(2×1) Si(001) with H termination everywhere else, band of the Si-Ge stretch of GeH3 bonded to Si (mixed with the motion of the slab's own bonds; one mode per cell) at the reacting site after the step Ge2H6(g) → GeH3* + GeH3* (at the two atoms of one dimer (bare Si and bare Sn)), 2.4 nm² cell by r2SCAN+rVV10 (remark: the product may have lower forms) -> average interatomic distance in the bonds that stretch 2.378 Å, Cartesian interatomic force constant along the bond 8.5 eV/Å²
m-hafnium oxide, Y_Hf-H_i, charge +1, spin 1/2, about C1 symmetry, nucleus: O with 3 Hf at 2.04 to 2.16 Å, 2.71 Å from the atom with the most spin by HSE06 -> isotropic ¹⁷O HFCC -12.6 MHz, axial component of the ¹⁷O hyperfine tensor, (A∥ − A_iso)/2 -12.6 MHz, ¹⁷O C_Q -1.41 MHz, quadrupolar asymmetry parameter η_Q 0.69, site spin magnetisation (Voronoi-cell integration) 0.073 electrons, atomic s spin population ρ_s (PAW sphere) 0.002 electrons
low-cristobalite SiO2 (101) facet terminated by single silanols at 4.9/nm², Al atom (in CH4Al; bonded to H and C, and to 2 O of the surface) of the adsorbed product of the step O-AlMe(OiPr)* → O-AlHMe* + Me2C=O (earlier: AlMe2(OiPr) monomer binds at O-H and loses Me as CH4), coverage 0.61 per nm² by r2SCAN on r2SCAN+rVV10 geometries (remark: the product may have lower forms) -> Bader atomic charge q(Al) in the electronic ground state 2.36 e, q_Bader(Al) with the core hole (hole charge included) 2.55 e, Bader electrons gained by the adsorbate upon core-hole creation (overestimates the charge transfer) 0.26
substitutional Rh at a site 3.8 Å below the Ir(100) surface by rev-vdW-DF2 (remark: this method missed its lab check on pure metals; the real surface reconstructs, unlike this one) -> Rh_Ir defect formation energy with chemical potentials from solid Rh and solid Ir -0.09 eV
alpha-Al2O3 (R-3c), Hf on Al's site next to Zn on Al's site, charge +1, spin 1/2, about C1 symmetry, nucleus: Zn with 6 O at 1.91 to 2.19 Å, part of the defect, 1.95 Å from the atom with the most spin by HSE06 (remark: HSE06, which gave the structure, may spread the hole too far; the isotropic part lacks core polarization) -> isotropic part of the zinc-67 hyperfine coupling -68.4 MHz, ⁶⁷Zn anisotropic hyperfine constant b (A∥ = a + 2b) 15.6 MHz
clean (010) surface of β-Ga2O3, C atom (bonded to H and 2 O, and to O of the surface) of intact adsorbed HCOOH, coverage 0.73 per nm² by PBEsol ΔSCF on r2SCAN+rVV10 geometries (remark: its lab check passed, but had no case like this; the surface is metastable, as it has a lower form; at best metastable, as a reacted form is lower; a bond of the surface opens) -> BE(C 1s) relative to E_vac of the surface prior to adsorption (single-line experimental calibration) 294.65 eV
CH3CH2I(ads) → CH3CHI(ads) + H(ads) on Ru(0001) at a PhEt precoverage of 1.3 nm⁻², 1.59 nm² cell, PhEt: ethylbenzene by r2SCAN+rVV10//rev-vdW-DF2 (remark: not checked against measurements; an adsorbed state may be short-lived) -> reaction energy with each species adsorbed separately 1.38 eV
reaction AlH3(N(CH3)3)* → AlH3* + N(CH3)3* on Rh(111) precovered with 1.3 hfac per nm², 1.57 nm² cell, hfac: hexafluoroacetylacetonate by RPBE//rev-vdW-DF2 (remark: the clean surface was searched harder than the layer; only an estimate, as no saddle converged; the clean surface's value is doubtful; the clean surface's cell may differ in width) -> transition-state energy relative to that on the clean surface, both referenced to the gas phase 0.82 eV
wurtzite aluminum nitride (P63mc), Be_Al-Mg_Al, in its lowest form at each charge by r2SCAN (remark: not checked against measurements) -> lowest eigenvalue of the elastic dipole tensor in charge state -1, with the Fermi level at the VBM (positive for lattice expansion) -8.0 eV, intermediate principal double-force moment of the defect (elastic dipole, positive = expansive), charge -1, Fermi level at the top of the valence band 6.0 eV, largest eigenvalue of the defect force-dipole tensor at charge -1, with the Fermi level at the valence band edge (positive when the defect expands the lattice) 6.4 eV
O3/hydroxylated m-ZrO2(001), bridging OH density 7.5 nm⁻², coverage 0.93 per nm², intact by rev-vdW-DF2//r2SCAN+rVV10 (remark: not checked against measurements) -> E_ads (negative for stable adsorption) -0.55 eV
amorphous phase of In-Ga-Zn-O with 1:2:1 cation stoichiometry, O atom (bonded to 1 In, 1 Ga and 1 Zn; 2.78 Å from the defect) at an O vacancy with one H 2.3 Å away (charge -1; as H on metal; the missing O was bonded to 1 In, 2 Ga and 1 Zn; the metals nearest to the vacant site are Ga at 1.6 Å, In at 1.7 Å, Ga at 2.5 Å, Zn at 2.6 Å and In at 3.7 Å) by r2SCAN (remark: not checked against measurements; a learned potential made the glass; metals trap two of the electrons, and in HSE06 such forms are almost never as stable as charge +1; without the cell's charged background, about 0.2 eV higher per unit of positive charge; with the core hole its sign may differ) -> O 1s binding energy shift without final-state effects, relative to the O average in the defect-free film -0.84 eV, ΔE_B(O 1s, initial state) with respect to the same site in the defect-free cell -0.02 eV